Q: What does r2SCAN give for intermetallic AgAu5Zn3Ga6 (space group No. 12) (long dopant–dopant distance)?
A: The minimum distance between the two silver atoms is 4.530 Å.

Task: estimate the HSE06 result for CdCN2 (110) (space group No. 122) (film thickness 6.9 Å).
Answer: electron affinity 2.9 eV

Task: estimate the r2SCAN+SOC result for a neutral Al vacancy (next to 11 Al and 1 In) in InAl8 (space group I4/mmm) (27-atom cell) (remark: doubtful).
Answer: N(E) within ~0.4 eV of E_F 0.356 states/eV per atom

Task: estimate the HISS result for intermetallic MgCu2Zn4 (10-11) (space group No. 166) (film thickness 10.8 Å) (remark: doubtful: the cells may differ in a second way, such as a distortion that only some of them made, so their differences needn't come from the stated change).
Answer: N(E) within ~0.2 eV of E_F 0.251 states/eV per atom

Task: estimate the HSE06 result for Fr2HgF2Cl2 (001) (space group No. 139) (film thickness 8.0 Å).
Answer: mean nearest-neighbour (NN) spacing 2.686 Å, film thickness measured between the outermost atomic centers 4.891 Å and shortest interatomic distance 2.446 Å

Task: estimate the r2SCAN+rVV10 result for intermetallic MoPtPdNi (space group No. 99).
Answer: N(E) within ~0.2 eV of E_F 0.775 states/eV per atom and average v_F 4.354 10⁵ m/s

Task: estimate the r2SCAN result for Mn4Co6SiGe (space group No. 38).
Answer: ρ 8.181 g/cc, mean nearest-neighbour (NN) spacing 2.418 Å, cell parameter a 5.650 Å, unit-cell parameter b 4.004 Å, lattice parameter c 12.10 Å and mean nearest-neighbour (NN) distance of silicon for a coordination number of 8 2.418 Å

Task: estimate the PBEsol result for intermetallic V3Ru (110) (space group No. 225) (film thickness 6.3 Å).
Answer: work function φ 4.8 eV

Task: estimate the PBEsol result for F substituting for O (site 3 of 3) in Ca3Cu2O5 (space group Immm) (10% F) (remark: doubtful: the average over energy may be far from the value at the Fermi level itself, and can even change the other way).
Answer: N(E) within ~0.4 eV of E_F 0.181 states/eV per atom

Q: What does MACE-MPA-0 (machine-learned potential) give for S substituting for Br (site 2 of 3) in CuFeBr3I (space group P1) (1 in 12)?
A: The substitution energy is 1.1 eV.

Q: What does HISS+SOC give for the (100) surface of indium aluminum antimonide (InAl4Sb5) (space group No. 82) (film thickness 14.8 Å)?
A: The calculated min. direct gap is 0.742 eV.

Q: What does r2SCAN give for intermetallic Au2Cu3 (0001) (space group No. 166) (film thickness 7.1 Å)?
A: The specific surface energy is 1.3 J/m^2.
In experiments on Cu0.6Au0.4 (alloy), the mean surface energy is 0.93 J/m² (1123 K).